Computed values

At the PBEsol level, Sc6AlGaO [P4/nmm] shows an atomic volume of 18.3 A^3/atom.
At the PET-OMat-S (machine-learned potential) level, BaGe3Te4 [Pm] shows an atomic volume of 32.6 A^3/atom.
At the PBEsol level, Zr4Ir2Co [R-3m] (-2% equibiaxial strain in (0001)) shows a lattice strain perpendicular to the (0001) planes of 3.090 %.
At the PET-OMat-S (machine-learned potential) level, ordered In0.5Ga0.5As [Imma] shows a formation enthalpy of 0.00 eV/atom.